HSE06 hybrid DFT predicts that a Sc-for-Ga substitution (ScGa) in GaAl₇N₈ (No. 8) (ordered alloy) has a distance between Sc and its nearest neighbor N in the 0 charge state of 2.02 Å and a distance of the Sc atom from the lattice site, charge 0 of 0.07 Å.